First-principles data

orthorhombic chromium molybdate; DFT-HSE06; size of the largest magnetic moment inside any chromium atomic sphere: 2.39 Bohr magnetons